DFT results

crystal & symmetry & case & method & remark & result \\
\hline
monoclinic CoTe5 & P2/m & - & PBEsol+DMFT & - & theoretical band gap 0.00 eV \\
cubic SrPbFeTaO6 & F-43m & - & r²SCAN & not the ground state & density 8.208 g/cm³; mean NN distance 2.151 angstrom; unit cell dimension a 7.979 angstrom; average nearest-neighbor distance at the 6-coordinate Ta site 1.979 angstrom \\
ZrSi5C6 & R3 & - & DD-r2SCANH & - & theoretical lowest direct bandgap 2.949 eV \\
cubic CoPd3Si8 & Pm-3m & - & r²SCAN & - & enthalpy of formation -0.23 eV atom⁻¹ \\
orthorhombic NaLi2F3 & Immm & - & DD-r2SCANH+SOC & - & theoretical lowest direct bandgap 13.54 eV \\
trigonal AgIrS2 & P-3m1 & - & RPA@r2SCAN & - & enthalpy of formation -0.31 eV atom⁻¹ \\
OsGaIn & I4mm & - & PET-OMat-S (machine-learned potential) & - & enthalpy of formation 0.16 eV atom⁻¹ \\
tetragonal K4H3F & I4/mmm & - & r²SCAN & - & volume per atom 21.3 Å^3/atom \\
rhombohedral CdInPS & R3m & -2.4% [0001] uniaxial strain & PBEsol0 & - & theoretical band gap 2.18 eV \\
tetragonal GdSnN & P4/nmm & - & MS-PBEl & - & N(E) within ~0.2 eV of E_F 0.445 states/eV per atom; spin polarisation near the Fermi level 18.86 %; maximum local spin moment 6.775 μ_B \\
orthorhombic Ga3Al2AsSb4 & Imm2 & -0.75% [010] uniaxial strain & r²SCAN & without LO-TO splitting & highest Γ-point phonon frequency 348 cm^-1 \\
trigonal CaMg2Sb2 & P-3m1 & biaxial ε_∥ = +1%, (0001) plane & GGA-PBEsol & - & total energy per atom referenced to zero strain 1.614 meV atom⁻¹; average in-plane normal stress (+ tensile, − compressive) 0.934 GPa \\
AgGaTe2 & I-42d & +3.6% shear strain between [100] and [001] & GGA-PBEsol & - & lowest optical phonon frequency at Γ (imaginary shown as negative) 30.89 cm^-1 \\
hexagonal InAgZn & P-6m2 & - & HSE & - & enthalpy of formation 0.06 eV atom⁻¹ \\
monoclinic Ag3InGa2O6 & C2/m & - & PET-OMAD-S (machine-learned potential) & - & volume per atom 12.8 Å^3/atom \\
CdTi2Mo & P4/mmm & - & HSE & - & N(E) within ~0.2 eV of E_F 0.591 states/eV per atom; mean magnitude of the group velocity on the Fermi surface 3.639 10⁵ m/s \\